Simulation summary

| Formula | Symmetry | Case | Method | Atomic volume [Å³/atom] |
|---|---|---|---|---|
| LaFe5 | P6/mmm, #191 | - | DFT (PBEsol) | 14.3 |
| Zn2Sc2AlGaO8 | Pm, #6 | - | DFT (PBEsol) | 11.0 |
| ordered Ga0.75Al0.25N | P-43m, #215 | +1.6% (001) biaxial strain | GFN1-xTB (tight binding) | 13.0 |
| RhPtCo3Al10 | Pm, #6 | - | MACE-MPA-0 (machine-learned potential) | 15.8 |